First-principles data

[vdW-DF-cx] ordered Mg0.6Zn0.4O in #139, at 20 GPa: theoretical Eg = 2.83 eV
[DFT (r2SCAN)] HfTa2Nb2C5 in Cm, +1.6% biaxial strain in the (001) plane, other dimensions held: DOS near EF (about ±0.2 eV) = 0.312 states/eV per atom